DFT results

Formula & Space group & Method & Calculated band gap [eV] \\
\hline
trigonal Sc2InN3 & P-3m1, #164 & DFT-LDA & 0.93 \\
tetragonal Ti2Nb2Ru & I4/mmm, #139 & HSE06 hybrid DFT & 0.00 \\